Formula	System	Theory	Remark	Work function [eV]
Ga2TeSe	neutral Ga_Se in a sheet, 36-atom cell	PBE+D3(BJ)	doubtful	4.8